DFT results

With HSE, we obtain for the barium-tin pair (Ba_Hf–Sn_Hf) in monoclinic HfO2 (charge -1, spin 1/2, about C1 symmetry, nucleus: Hf with 7 O at 1.98 to 2.34 Å, 2.23 Å from the atom with the most spin) (remark: the isotropic part lacks core polarization) an A_iso(¹⁷⁷Hf) of -20.5 MHz and a dipolar ¹⁷⁷Hf hyperfine coupling constant T (A∥ = a_iso + 2T) of -0.65 MHz.